Relaxed structures from a DFT study of CH3N(CH3)CH2CHN(CH3)CH3 adsorbed on Co/Si-terminated CoSi2(110)

They can include metastable forms and reference structures, such as a clean host or a free molecule. Learned potentials proposed many of the starting structures, and made any amorphous part.

A slab (C6Co30H15N2Si60), relaxed in rev-vdW-DF2 with the first 54 atoms held:
113
Lattice="11.3475 0 0 -3.7825 10.6985 0 0 0 25" pbc="T T F"
Co 0 0 6
Si 6.935 0.446 6
Si 9.456 1.337 6
Co 5.043 1.783 6
Si 0.63 2.229 6
Si 3.152 3.12 6
Co -1.261 3.566 6
Si 5.674 4.012 6
Si 8.195 4.904 6
Co 3.783 5.349 6
Si -0.63 5.795 6
Si 1.891 6.687 6
Co -2.522 7.132 6
Si 4.413 7.578 6
Si 6.935 8.47 6
Co 2.522 8.915 6
Si -1.891 9.361 6
Si 0.63 10.253 6
Si 1.261 0.446 7.891
Co 8.195 0.892 7.891
Si 3.783 1.337 7.891
Si 6.304 2.229 7.891
Co 1.891 2.675 7.891
Si 8.826 3.12 7.891
Si 0 4.012 7.891
Co 6.935 4.458 7.891
Si 2.522 4.904 7.891
Si 5.043 5.795 7.891
Co 0.63 6.241 7.891
Si 7.565 6.687 7.891
Si -1.261 7.578 7.891
Co 5.674 8.024 7.891
Si 1.261 8.47 7.891
Si 3.782 9.361 7.891
Co -0.63 9.807 7.891
Si 6.304 10.253 7.891
Co 0 0 9.783
Si 6.935 0.446 9.783
Si 9.456 1.337 9.783
Co 5.043 1.783 9.783
Si 0.63 2.229 9.783
Si 3.152 3.12 9.783
Co -1.261 3.566 9.783
Si 5.674 4.012 9.783
Si 8.195 4.904 9.783
Co 3.783 5.349 9.783
Si -0.63 5.795 9.783
Si 1.891 6.687 9.783
Co -2.522 7.132 9.783
Si 4.413 7.578 9.783
Si 6.935 8.47 9.783
Co 2.522 8.915 9.783
Si -1.891 9.361 9.783
Si 0.63 10.253 9.783
Co 1.87 2.669 11.633
Si 0.016 4.026 11.644
Co 0.608 6.251 11.603
Co 5.643 8.031 11.591
Co -0.578 9.801 11.606
Si 1.297 0.426 11.673
Si 3.771 1.337 11.661
Si 6.316 2.251 11.681
Si 8.823 3.124 11.682
Co 6.937 4.486 11.678
Si 2.502 4.906 11.68
Si 5.013 5.794 11.69
Si 7.556 6.736 11.691
Si -1.273 7.603 11.693
Si 6.325 10.226 11.701
Co 8.211 0.881 11.785
Si 1.307 8.452 11.755
Si 3.725 9.332 11.78
Si 6.85 0.367 13.533
Si 9.627 1.393 13.541
Co 5.006 1.771 13.498
Si 3.116 3.125 13.542
Co -1.194 3.636 13.479
Si 5.565 3.997 13.481
Si 8.299 5.01 13.463
Si 4.485 7.542 13.495
Co -3.676 10.576 13.527
Si 0.659 2.175 13.594
Co 3.709 5.377 13.562
Si -0.657 5.888 13.579
Si 1.723 6.566 13.575
Co -2.552 7.287 13.567
Si 6.786 8.424 13.582
Si -1.671 9.43 13.616
Si 0.636 10.226 13.562
Co 2.474 8.717 13.75
H 4.689 9.857 14.952
C 7.835 0.029 15.19
H 7.311 2.612 15.351
N 8.809 1.12 15.477
C 8.153 2.338 16.002
H 8.878 3.164 16.016
N 2.597 8.942 15.986
H 6.596 10.499 16.006
H 4.559 8.147 16.235
H 0.545 9.436 16.209
H 5.978 0.294 16.288
H 3.245 6.951 16.293
C 3.073 10.324 16.288
C 9.881 0.694 16.411
H 0.93 7.707 16.387
H 10.619 1.503 16.499
C 3.535 7.968 16.59
C 1.274 8.724 16.616
H 7.782 2.151 17.024
H 3.513 10.345 17.305
H 9.453 0.474 17.403
H 3.51 8.055 17.693
H 1.348 8.852 17.713

A slab (C6Co30H15N2Si60), relaxed in rev-vdW-DF2 with the first 54 atoms held:
113
Lattice="11.3475 0 0 -3.7825 10.6985 0 0 0 25" pbc="T T F"
Co 0 0 6
Si 6.935 0.446 6
Si 9.456 1.337 6
Co 5.043 1.783 6
Si 0.63 2.229 6
Si 3.152 3.12 6
Co -1.261 3.566 6
Si 5.674 4.012 6
Si 8.195 4.904 6
Co 3.783 5.349 6
Si -0.63 5.795 6
Si 1.891 6.687 6
Co -2.522 7.132 6
Si 4.413 7.578 6
Si 6.935 8.47 6
Co 2.522 8.915 6
Si -1.891 9.361 6
Si 0.63 10.253 6
Si 1.261 0.446 7.891
Co 8.195 0.892 7.891
Si 3.783 1.337 7.891
Si 6.304 2.229 7.891
Co 1.891 2.675 7.891
Si 8.826 3.12 7.891
Si 0 4.012 7.891
Co 6.935 4.458 7.891
Si 2.522 4.904 7.891
Si 5.043 5.795 7.891
Co 0.63 6.241 7.891
Si 7.565 6.687 7.891
Si -1.261 7.578 7.891
Co 5.674 8.024 7.891
Si 1.261 8.47 7.891
Si 3.782 9.361 7.891
Co -0.63 9.807 7.891
Si 6.304 10.253 7.891
Co 0 0 9.783
Si 6.935 0.446 9.783
Si 9.456 1.337 9.783
Co 5.043 1.783 9.783
Si 0.63 2.229 9.783
Si 3.152 3.12 9.783
Co -1.261 3.566 9.783
Si 5.674 4.012 9.783
Si 8.195 4.904 9.783
Co 3.783 5.349 9.783
Si -0.63 5.795 9.783
Si 1.891 6.687 9.783
Co -2.522 7.132 9.783
Si 4.413 7.578 9.783
Si 6.935 8.47 9.783
Co 2.522 8.915 9.783
Si -1.891 9.361 9.783
Si 0.63 10.253 9.783
Co 8.219 0.896 11.637
Co 6.882 4.463 11.599
Co 0.659 6.237 11.586
Co 5.697 8.007 11.602
Si 6.285 10.232 11.637
Si 1.266 0.449 11.684
Si 3.771 1.319 11.69
Si 6.317 2.226 11.655
Si 8.787 3.141 11.672
Si -0.017 4.043 11.697
Si 7.574 6.659 11.691
Si -1.253 7.525 11.685
Si 1.29 8.472 11.69
Si 3.803 9.354 11.678
Co -0.636 9.778 11.673
Co 1.888 2.693 11.828
Si 2.569 4.929 11.782
Si 4.988 5.805 11.755
Si -2.004 9.234 13.442
Si 6.97 0.427 13.539
Co 5.093 1.78 13.489
Si 0.45 2.211 13.543
Co 9.969 3.717 13.525
Si 5.656 4.029 13.536
Si 1.809 6.71 13.501
Si 0.73 10.259 13.49
Co 7.49 10.632 13.465
Si 9.428 1.409 13.589
Si 3.232 3.193 13.622
Si 7.94 4.828 13.635
Si -0.472 5.848 13.584
Co 8.854 6.957 13.563
Si 4.58 7.679 13.563
Si 6.957 8.371 13.589
Co 2.595 8.877 13.559
Co 3.793 5.514 13.74
H 2.361 0.558 15.436
N 1.21 2.339 15.517
C 2.497 3.138 15.474
H 1.511 5.058 15.694
H 0.651 0.328 15.916
N 3.561 5.364 15.898
C 1.532 0.979 16.019
H 3.237 2.553 16.045
H -0.206 3.862 16.011
H 5.001 3.801 16.15
C 2.366 4.511 16.121
H 2.414 7.141 16.129
H -0.721 2.193 16.331
C 0.13 2.886 16.383
H 5.604 5.447 16.422
H 4.163 7.325 16.421
C 4.746 4.781 16.573
C 3.3 6.663 16.566
H 1.826 1.049 17.082
H 2.209 4.42 17.218
H 0.477 2.961 17.426
H 3.137 6.501 17.648
H 4.546 4.672 17.657

A slab (C6Co30H15N2Si60), relaxed in rev-vdW-DF2 with the first 54 atoms held:
113
Lattice="11.3475 0 0 -3.7825 10.6985 0 0 0 25" pbc="T T F"
Co 0 0 6
Si 6.935 0.446 6
Si 9.456 1.337 6
Co 5.043 1.783 6
Si 0.63 2.229 6
Si 3.152 3.12 6
Co -1.261 3.566 6
Si 5.674 4.012 6
Si 8.195 4.904 6
Co 3.783 5.349 6
Si -0.63 5.795 6
Si 1.891 6.687 6
Co -2.522 7.132 6
Si 4.413 7.578 6
Si 6.935 8.47 6
Co 2.522 8.915 6
Si -1.891 9.361 6
Si 0.63 10.253 6
Si 1.261 0.446 7.891
Co 8.195 0.892 7.891
Si 3.783 1.337 7.891
Si 6.304 2.229 7.891
Co 1.891 2.675 7.891
Si 8.826 3.12 7.891
Si 0 4.012 7.891
Co 6.935 4.458 7.891
Si 2.522 4.904 7.891
Si 5.043 5.795 7.891
Co 0.63 6.241 7.891
Si 7.565 6.687 7.891
Si -1.261 7.578 7.891
Co 5.674 8.024 7.891
Si 1.261 8.47 7.891
Si 3.782 9.361 7.891
Co -0.63 9.807 7.891
Si 6.304 10.253 7.891
Co 0 0 9.783
Si 6.935 0.446 9.783
Si 9.456 1.337 9.783
Co 5.043 1.783 9.783
Si 0.63 2.229 9.783
Si 3.152 3.12 9.783
Co -1.261 3.566 9.783
Si 5.674 4.012 9.783
Si 8.195 4.904 9.783
Co 3.783 5.349 9.783
Si -0.63 5.795 9.783
Si 1.891 6.687 9.783
Co -2.522 7.132 9.783
Si 4.413 7.578 9.783
Si 6.935 8.47 9.783
Co 2.522 8.915 9.783
Si -1.891 9.361 9.783
Si 0.63 10.253 9.783
Co 8.186 0.886 11.598
Co 1.917 2.66 11.591
Si 8.855 3.083 11.643
Co 0.63 6.245 11.619
Co -0.684 9.796 11.609
Si 3.784 1.304 11.687
Si 6.289 2.195 11.687
Si 0.028 4.007 11.664
Co 6.934 4.455 11.714
Si 2.517 4.897 11.674
Si 5.041 5.819 11.684
Si 7.587 6.7 11.725
Si -1.288 7.549 11.732
Si 1.23 8.489 11.689
Si 3.759 9.37 11.699
Si 1.204 0.456 11.754
Co 5.727 8.062 11.805
Si 6.332 10.308 11.75
Si 5.524 3.918 13.433
Si 8.401 4.846 13.363
Si 6.984 0.47 13.547
Si 9.324 1.365 13.51
Si 0.803 2.326 13.55
Co -1.178 3.49 13.533
Co 3.746 5.34 13.532
Si 4.254 7.56 13.469
Si -1.868 9.391 13.527
Co 5.029 1.696 13.556
Si 3.122 3.077 13.582
Si -0.527 5.748 13.578
Si 1.833 6.701 13.564
Si 7.044 8.602 13.642
Co 2.446 8.97 13.566
Si 0.46 10.195 13.611
Co -0.061 0.174 13.727
Co 8.849 7.047 13.653
H 6.288 5.846 15.313
N 8.042 6.991 15.649
C 7.191 8.246 15.596
N 11.117 0.031 15.916
H 7.685 4.918 15.948
H 5.292 10.117 15.941
C 7.143 5.874 16.003
H -2.398 9.434 16.003
H 6.227 8.04 16.094
H 1.629 0.996 16.243
H 9.348 1.142 16.266
C 7.887 9.41 16.286
C 9.737 0.132 16.447
H 0.196 2.056 16.363
H -1.436 7.731 16.387
H -1.703 5.992 16.544
C 0.592 1.059 16.598
C -2.189 6.974 16.627
H 6.761 6.012 17.034
H 7.833 9.301 17.39
H 5.957 10.631 17.536
H 0.562 0.902 17.694
H 8.79 7.106 17.662
